Calculated properties

Within r²SCAN, orthorhombic CoIr2Si [No. 63] is found to have a nearest neighbours (Ir–Si) of 2.39 Å and a nearest neighbours (Co–Si) of 2.58 Å.

Within r²SCAN, orthorhombic NiCrSi [No. 62] is found to have a volume of 12.3 Å³/atom.

tetragonal Cu3Mg4 [No. 139] was studied in r²SCAN, where its shear modulus equals 38.4 GPa, its Young's modulus equals 95.5 GPa, its Poisson ratio equals 0.24, its density equals 4.12 g/cm³, its hydrostatic bulk modulus equals 61.0 GPa and its universal anisotropy index equals 1.8.

Within r²SCAN, Tl2Sn2Si2O7 [P-3m1] is found to have an electron effective mass of 0.48 m_e.

Within r2SCAN+rVV10, tetragonal NH4BC4N4 [No. 88] is found to have an electron effective mass of 16.00 m_e.

Within r2SCAN+U+rVV10, monoclinic VRb3Br7 [No. 8] is found to have a nearest neighbours (V–Br) of 2.45 Å and a nearest neighbours (Rb–Br) of 3.36 Å.

tetragonal Mn3Ba2Sb2O2 [No. 139] was studied in r²SCAN, where its log moment slope with log volume equals 0.23 and its hydrostatic bulk modulus equals 55.1 GPa.

Within r²SCAN, BaBe(PO4)F [Cc] is found to have an electron density of states mass of 0.49 m_e, an effective density of conduction states at 300 K of 8.7e+18 per cm³, a distance to the next conduction band of 0.62 eV, a hole mass of 11 m_e, a hole density of states mass of 21 m_e and an effective density of valence states at 300 K of 2.4e+21 per cm³.

orthorhombic SnSr2Se4 [No. 40] was studied in r2SCAN+rVV10, where its computed least direct gap with spin-orbit coupling equals 2.34 eV.

tetragonal Al5Rh2Hf [No. 139] was studied in r²SCAN, where its states at the Fermi level equals 0.48 per eV per atom.

orthorhombic In9Pd4Tb11 [No. 65] was studied in r²SCAN, where its states at the Fermi level equals 0.50 per eV per atom.

cubic InZr3B [No. 221] was studied in r²SCAN, where its unscreened plasma energy of free electrons equals 3.40 eV, its lowest plasmon equals 0.68 eV, its width of clear window above plasmon equals 0.07 eV, its sunlight absorbed by an opaque piece equals 51 %, its daylight through a 10 nm film equals 17 % and its mean interband ε2 from 800 to 2500 nm equals 6.6.